Calculated properties

- gaseous Al(Me-amd)(C2H5)2, 10 Pa in 100 Pa of N2, Me-amd: N,N'-dimethylacetamidinate: unimolecular rate theory on r²SCAN-D4//PBE0-D3(BJ) (remark: the same calculation in ωB97M-V missed its lab check on main-group rates) log10 of the total one-step unimolecular decomposition rate in s⁻¹ (400 °C) -1.4